Simulation summary

- gaseous BMe2(AsH3), name: (arsine)dimethylboron: ωB97M-V without VV10//ωB97X-D3(BJ) magnitude of the dipole moment 1.93 D
- gaseous Al(OH)3, name: trihydroxoaluminium: ωB97M-V without VV10//ωB97X-D3(BJ) magnitude of the dipole moment 0.03 D
- Al + V system (two neutral atoms in free space), sign convention: + for a positive V end, state: lowest found: scalar-relativistic r2SCAN dipole moment μ at an interatomic distance of 1.6 Å 3.56 D, dipole moment μ at an interatomic distance of 1.8 Å 1.15 D, dipole moment μ at an interatomic distance of 2 Å 1.58 D, dipole moment μ at an interatomic distance of 2.2 Å 1.86 D
- Zn + Ba system (two neutral atoms in free space), sign convention: + for a positive Ba end, state: lowest found: scalar-relativistic r2SCAN dipole moment μ at an interatomic distance of 2.2 Å 7.39 D, dipole moment μ at an interatomic distance of 2.4 Å 7.56 D, dipole moment μ at an interatomic distance of 2.6 Å 1.45 D, dipole moment μ at an interatomic distance of 2.8 Å 1.64 D, dipole moment μ at an interatomic distance of 3 Å 1.94 D, dipole moment μ at an interatomic distance of 3.25 Å 2.25 D
- gaseous WCl5(CO): PBE0-D3(BJ) magnitude of the dipole moment 2.03 D, energy of the highest-lying occupied molecular orbital -7.18 eV, calculated E$_{gap}$ (HOMO-LUMO) 2.52 eV, vibrational zero-point energy 38.3 kJ mol⁻¹, standard molar entropy S°_m(298 K) 458 J/(mol K), harmonic vibrational frequency of the most intense IR band 2240 1/cm
- gaseous Zr(NEt2)4, name: tetrakis(diethylamido)zirconium: ωB97M-V without VV10//ωB97X-D3(BJ) magnitude of the dipole moment 0.61 D
- an isolated pair of neutral He and Sr atoms, lowest electronic state found, positive if the Sr end is positive: scalar-relativistic r2SCAN dipole moment μ at an interatomic distance of 0.7 Å 2.16 D, dipole moment μ at an interatomic distance of 0.8 Å 2.71 D, dipole moment μ at an interatomic distance of 0.9 Å 2.94 D, dipole moment μ at an interatomic distance of 1 Å 2.75 D, dipole moment μ at an interatomic distance of 1.1 Å 2.24 D, dipole moment μ at an interatomic distance of 1.2 Å 1.54 D
- gaseous WH(NH2)Cp2: ωB97X-D3(BJ) permanent electric dipole moment (μ) 1.64 D
- gaseous SiHCl3: PBE0-D3(BJ) μ$_D$ 0.80 D, highest occupied molecular orbital (HOMO) level -9.41 eV, calculated ΔE$_{HOMO}$-LUMO 8.99 eV, E$_{ZPE}$ 37.0 kJ mol⁻¹, S° at 298 K 315 J/(mol K)
- gaseous MoMeCl4, name: tetrachloro(methyl)molybdenum: ωB97M-V without VV10//ωB97X-D3(BJ) magnitude of the dipole moment 1.95 D
- La + Os system (two neutral atoms in free space), sign convention: + for a positive Os end, state: lowest found: scalar-relativistic r2SCAN dipole moment μ at an interatomic distance of 1.5 Å -5.40 D, dipole moment μ at an interatomic distance of 1.6 Å -5.57 D, dipole moment μ at an interatomic distance of 1.8 Å -5.78 D, dipole moment μ at an interatomic distance of 2 Å -6.09 D
- gaseous Cu(P(CH3)3)(acac), acac: acetylacetonate: PBE0-D3(BJ) μ$_D$ 3.50 D, highest occupied molecular orbital (HOMO) level -5.52 eV, calculated ΔE$_{HOMO}$-LUMO 5.09 eV, E$_{ZPE}$ 595.5 kJ mol⁻¹, S° at 298 K 558 J/(mol K)
- gaseous SiEtCl2, name: dichloro(ethyl)silicon: ωB97M-V without VV10//ωB97X-D3(BJ) magnitude of the dipole moment 2.12 D
- gaseous HfF4(NMe3): PBE0-D3(BJ) magnitude of the dipole moment 5.60 D, energy of the highest-lying occupied molecular orbital -8.64 eV, calculated E$_{gap}$ (HOMO-LUMO) 8.16 eV, vibrational zero-point energy 345.8 kJ mol⁻¹, standard molar entropy S°_m(298 K) 453 J/(mol K), harmonic vibrational frequency of the most intense IR band 616 1/cm
- gaseous WF6(NCMe), NCMe: acetonitrile: PBE0-D3(BJ) magnitude of the dipole moment 3.56 D, energy of the highest-lying occupied molecular orbital -9.53 eV, calculated E$_{gap}$ (HOMO-LUMO) 5.08 eV, vibrational zero-point energy 158.7 kJ mol⁻¹, standard molar entropy S°_m(298 K) 500 J/(mol K), harmonic vibrational frequency of the most intense IR band 712 1/cm
- Co + Mo system (two neutral atoms in free space), sign convention: + for a positive Mo end, state: lowest found: scalar-relativistic r2SCAN dipole moment μ at an interatomic distance of 0.25 Å -1.02 D, dipole moment μ at an interatomic distance of 0.3 Å 1.29 D, dipole moment μ at an interatomic distance of 0.35 Å 0.47 D, dipole moment μ at an interatomic distance of 0.4 Å -0.36 D, dipole moment μ at an interatomic distance of 0.45 Å -0.56 D, dipole moment μ at an interatomic distance of 0.5 Å 1.38 D
- gaseous InMe2(OMe), name: methoxodimethylindium: ωB97M-V without VV10//ωB97X-D3(BJ) magnitude of the dipole moment 2.37 D
- gaseous Ru(allyl)I(CO), name: (allyl)(carbonyl)iodoruthenium: ωB97M-V without VV10//ωB97X-D3(BJ) magnitude of the dipole moment 4.52 D
- gaseous Fe(iPr-amd)2, iPr-amd: N,N'-diisopropylacetamidinato: PBE0-D3(BJ) magnitude of the dipole moment 0.05 D, energy of the highest-lying occupied molecular orbital -4.99 eV, calculated E$_{gap}$ (HOMO-LUMO) 4.72 eV, vibrational zero-point energy 1279.6 kJ mol⁻¹, standard molar entropy S°_m(298 K) 768 J/(mol K), harmonic vibrational frequency of the most intense IR band 1565 1/cm
- gaseous W(C8H10)(CO)3 (C8H10 has SMILES Cc1cccc(C)c1), from the crystal with space group P21/m, 2 formula units per primitive cell, hypothetical packing copied from the Cr analogue: rev-vdW-DF2 net dipole moment 7.01 D, smallest harmonic vibrational wavenumber ν̃_min 17 1/cm, mean distance between bonded tungsten and carbon atoms 2.229 Å
- gaseous GaCl2(NSi2H6), name: dichloro(disilylamido)gallium: ωB97M-V without VV10//ωB97X-D3(BJ) magnitude of the dipole moment 1.22 D
- gaseous Ir(SiH3)Cl2: ωB97X-D3(BJ) permanent electric dipole moment (μ) 0.50 D
- gaseous W(SiMe3)Cl5: PBE0-D3(BJ) magnitude of the dipole moment 3.17 D, energy of the highest-lying occupied molecular orbital -6.77 eV, calculated E$_{gap}$ (HOMO-LUMO) 2.61 eV, vibrational zero-point energy 310.7 kJ mol⁻¹, standard molar entropy S°_m(298 K) 572 J/(mol K), harmonic vibrational frequency of the most intense IR band 843 1/cm
- gaseous TeCl(OH): PBE0-D3(BJ) magnitude of the dipole moment 2.04 D, energy of the highest-lying occupied molecular orbital -6.46 eV, calculated E$_{gap}$ (HOMO-LUMO) 4.20 eV, vibrational zero-point energy 38.9 kJ mol⁻¹, standard molar entropy S°_m(298 K) 308 J/(mol K), harmonic vibrational frequency of the most intense IR band 3865 1/cm